DFT results

1. perovskite-type SrZrO3 in which calcium replaces 4 of the strontium atoms in 8 formula units, stress-free crystal modeled by one SQS with Pm symmetry, pseudocubic lattice constants a ≤ b ≤ c: DFT-PBEsol (remark: not checked against measurements; the perovskite cell's tilts and polarity may come from its cation order; includes local shifts around the defects) average polar displacement of Zr along a 0.000 Å, b component of the average Zr polar displacement 0.006 Å, polar displacement parallel to c averaged over zirconium sites 0.007 Å
2. RP-structured Ca3Zr2O7, (001) film at -2% biaxial strain, space group Cmc21, the ideal Ruddlesden-Popper cell's axes a ≤ b: DFT (LDA) (remark: not checked against measurements) average polar displacement of Zr along a 0.034 Å, b component of the average Zr polar displacement 0.034 Å, polar displacement parallel to c averaged over zirconium sites 0.000 Å, point-charge polarization with formal ionic charges 13.5 μC cm⁻²